- 4-layer stack of BN in Ab Bc Ca Ab stacking, notation starts at the bottom, capitals mark anions, charge added by symmetric dual gating, carriers thermalized at 300 K, structure kept fixed, step is the potential change from the lower vacuum to the upper, each extrapolated to the plane centered between the outermost atoms: DFT (LDA) (remark: the same calculation in r2SCAN+rVV10 missed its lab check) potential step at a p-type carrier density of 3×10¹³ cm⁻² 26.0 mV, potential step at a p-type carrier density of 1×10¹³ cm⁻² 180.9 mV, potential step at a p-type carrier density of 0.3×10¹³ cm⁻² 359.1 mV, built-in potential step without free carriers 446.0 mV